## orthorhombic YPdSi (space group Pmmn), at the r2SCAN equilibrium geometry, lattice constants ordered a < c < b
r2SCAN results
areal ballistic conductance for transport normal to the (111) plane: 0.337 ×10¹⁵ S/m²

## a-InGaZnO4 (cooling rate 270 K/ps), O atom (bonded to 2 In and 2 Zn; 3.82 Å from the defect) at interstitial H (charge +1; as a hydroxyl; nearest metals Ga at 2.5 Å, In at 2.7 Å, Zn at 3.0 Å, In at 3.2 Å and Ga at 3.6 Å)
LAK on r2SCAN geometries results
remark: such values missed their lab check; a learned potential made the glass
nuclear quadrupole coupling constant C_Q of ¹⁷O: -1.29 MHz

## hydroxylated monoclinic HfO2(-111), with 2.3 terminal OH and 2.3 bridging OH per nm², Si atom (in C6H15O3Si; bonded to 3 O, and to 2 O of the surface) of the adsorbed product of the step O-H* + Si(OEt)4 → O-Si(OEt)3* + EtOH, coverage 0.76 per nm²
HSE06 ΔSCF on r2SCAN+rVV10 geometries results
remark: not checked against measurements; the product may have lower forms
core-level Si 2p3/2 binding-energy shift (relative to Si bonded to 4 O in gaseous Si(OEt)4): -0.35 eV

## (Mg, Zr)-codoped AlN in the rocksalt structure (25% and 25% of cation sites, respectively), fully relaxed, single Al24Mg12Zr12N48 SQS
r2SCAN+rVV10 results
volume per cation: 19.76 Å3